{"compound": "La3Pd4", "space_group": "R-3", "system": "(10-11) surface, ending in La over Pd and Pd", "method": "DFT-r2SCAN", "vacuum work function [eV]": 2.82}
{"compound": "Ca2PdPtZn", "space_group": "Imm2", "system": "(110) surface, ending in half a plane of Zn over Ca", "method": "DFT-r2SCAN", "γ_surf [J m⁻²]": 1.02}